Simulation summary

vdW-DF2 predicts that pyridine on clean Cu(110) (adsorbed without dissociation, 0.93/nm²) has a shortest N_ads–Cu_surf bond distance of 2.08 Å.